Simulation summary

## barium niobium oxide Ba7Nb3O15 (P1)
DFT (r2SCAN) results
G: 28.3 GPa
elastic modulus (E): 75.6 GPa
Poisson's ratio σ: 0.34
density: 5.89 g/cm³
inverse volume compressibility: 76.8 GPa
A^U: 0.67

## Mn-Fe-Ga compound MnFeGa2 (P4/mmm)
DFT (r2SCAN) results
G: 64.5 GPa
elastic modulus (E): 165 GPa
Poisson's ratio σ: 0.27
density: 7.74 g/cm³
inverse volume compressibility: 122 GPa
A^U: 1.2